DFT results

| formula | symmetry | system | method | remark | energy of formation [eV] |
|---|---|---|---|---|---|
| MnTa2F12 | - | neutral F vacancy (site 6 of 6) in a sheet, 30-atom cell, from the pure elements | DFT (PBEsol) | - | 5.6 |
| Pb₅SnS₅Se | #6 | neutral v_S (site 3 of 5), 24-atom cell, chemical potentials of the pure elements | DFT-LDA | doubtful: it includes the strain energy of another functional's geometry | 2.4 |
| Zr2Sn3S5Se5 | P3m1 | neutral Zr vacancy (next to 6 S), 45-atom cell, from the pure elements | rev-vdW-DF2 | doubtful: it includes the strain energy of another functional's geometry | 8.2 |
| HgZnS2 | Pm | neutral S-on-Hg antisite (site 1 of 3), 24-atom cell, from the pure elements | r2SCAN meta-GGA | - | 1.5 |